First-principles data

compound & space group & system & method & energy to exchange two nearby atoms [eV] \\
\hline
SnGe2Si & No. 122 & pair of Ge_Si and Si_Ge antisite defects, charge: 0 & DFT (r2SCAN) & 0.10 \\
Pd3Te2 & No. 63 & pair of Pd_Te and Te_Pd antisite defects, charge: 0 & DFT (r2SCAN) & 2.34 \\
La2OSeF2 & No. 166 & pair of F_O and O_F antisite defects, charge: 0 & DFT (r2SCAN) & 0.44 \\
tetragonal tin monophosphide & - & pair of P_Sn and Sn_P antisite defects, charge: 0 & DFT (r2SCAN) & 1.12 \\
Ga8As7P & F-43m & As and Ga on each other's sites, charge: 0 & DFT (r2SCAN) & 2.60 \\
Ca3Pt2Ga2 & No. 57 & pair of Ga_Pt and Pt_Ga antisite defects, charge: 0 & DFT (r2SCAN) & 0.77 \\
Bi2Ir2O7 pyrochlore & - & Bi–Ir exchange defect, charge: 0 & DFT (r2SCAN) & 2.70 \\
YPt4In4 & P63/mmc & In and Y on each other's sites, charge: 0 & DFT (r2SCAN) & 1.33 \\
Hf6C4As & No. 63 & pair of As_Hf and Hf_As antisite defects, charge: 0 & DFT (r2SCAN) & 7.24 \\
RuNbO4 & I41md & Nb and Ru on each other's sites, charge: 0 & DFT (r2SCAN) & -0.10 \\
alpha-titanium silicon carbide & - & pair of Si_Ti and Ti_Si antisite defects, charge: 0 & DFT (r2SCAN) & 3.60 \\
Mg3ZnS4 & No. 215 & pair of Mg_Zn and Zn_Mg antisite defects, charge: 0 & DFT (r2SCAN) & -0.05 \\